Calculated properties

We ran r2SCAN+rVV10 on Zr2NbTe7 [I4/mmm] and found that its elastic shear modulus is 60 GPa and its Young modulus is 147 GPa. When LaRh<sub>3</sub>Te<sub>6</sub> [Cmc2<sub>1</sub>] (non-spin-polarized) is calculated with DFT-HSE06, the computed energy band gap is 0.77 eV. When AsGa<sub>5</sub>N<sub>6</sub> [Cmc2<sub>1</sub>] (carriers: electrons) is calculated with DFT-HSE06 (remark: or more), the maximum eigenvalue of the electron effective mass tensor at the HSE06 level is 50 m0. When V5Ge3 [I4/mcm] is calculated with DFT-r2SCAN, the maximum local magnetic moment is 1.05 μ_B, the saturation magnetic polarisation J<sub>s</sub> is 0.00 T, the absolute value of the spin polarization at E<sub>F</sub> is 0.00 % and the energy of the lowest non-ferromagnetic order relative to the ferromagnetic state is -20 meV per magnetic atom. When ScRhSe [F-43m] is calculated with DFT-r2SCAN, the average volume per atom is 18.4 Å³/atom. When OsP<sub>3</sub>Ru<sub>2</sub>Ti<sub>3</sub> [Pnma] is calculated with r2SCAN+rVV10, the computed energy band gap is 0.00 eV. When La2Cu2O5 [Pbam] is calculated with r2SCAN+U, the maximum local magnetic moment is 0.59 μ_B, the saturation magnetic polarisation J<sub>s</sub> is 0.00 T and the energy of the lowest non-ferromagnetic order relative to the ferromagnetic state is -158.7 meV per magnetic atom. When La<sub>4</sub>Nb<sub>4</sub>O<sub>27</sub>W<sub>5</sub> [P4/mmm] is calculated with DFT-r2SCAN, the heat of formation is -2.86 eV/atom. When IrRe<sub>4</sub>W<sub>2</sub> [Cmcm] is calculated with DFT-r2SCAN, the K<sub>0</sub> is 361 GPa. When BeGeN<sub>2</sub> [P-42c] (temperature: 300) is calculated with DFT-r2SCAN, the κ<sub>ph</sub> ∥ c (300 K, BTE, r2SCAN) is 77.81 W/(m·K). When Bi<sub>8</sub>Te<sub>9</sub> [R-3m] is calculated with r2SCAN+rVV10, the elastic shear modulus is 19 GPa and the Young modulus is 47 GPa. When AgP<sub>2</sub>ScSe<sub>6</sub> [P-31c] is calculated with r2SCAN+rVV10, the heat of formation is -0.63 eV/atom.